First-principles data

compound & space group & functional & formation energy [eV per atom] & observed \\
\hline
TiCoCuAl & P4mm, #99 & SevenNet-0 (machine-learned potential) & -0.45 & - \\
Ta2WN3 & R32 & DFT-PBEsol & -1.02 & - \\
ordered Mg$_{0.5}$Zn$_{0.25}$Cd$_{0.25}$SnO$_3$ & Pm, #6 & SevenNet-0 (machine-learned potential) & -1.76 & - \\
beta-quartz silica & - & vdW-DF-cx & -2.78 & SiO2 (alpha, P3121): formation enthalpy -910.94 kJ/mol (298 K) \\